DFT-r2SCAN predicts that Nb₃TaLi₄O₁₂ (space group R3) has an electronic part of the relative permittivity (εel) of 4.86, a lattice contribution to the static dielectric constant of 31.2, a refractive index of 2.20, a birefringence δ of 0.038, a reflectance R (hν < Eg) of 0.141 and an electronic dipole polarizability of 28.4 Å³ per formula unit.